First-principles data

Q: What does r2SCAN+rVV10 give for diamond(111), with one H on each top C atom, after replacing 1.1 H per nm² by F (0.88 nm² cell)?
A: The mean QTAIM (Bader) atomic charge of added F bonded to 1 C is -0.68 e and the r(F-C), average bond length for added F atoms bonded to 1 C is 1.424 Å.

Task: estimate the r2SCAN+rVV10 result for an initially adsorbate-free β-Si3N4(0001) surface in a rearranged configuration, at an adsorbed HF loading of 0.7/nm² (1.50 nm² cell).
Answer: mean QTAIM (Bader) atomic charge of added F bonded to 1 Si -0.87 e and r(F-Si), average bond length for added F atoms bonded to 1 Si 1.583 Å

Task: estimate the r2SCAN+rVV10 result for H-terminated Ge(100)-(2×1), one H per dimer atom, after substituting F for 0.8 H per nm² (1.28 nm² cell).
Answer: mean QTAIM (Bader) atomic charge of added F bonded to 1 Ge -0.72 e and r(F-Ge), average bond length for added F atoms bonded to 1 Ge 1.760 Å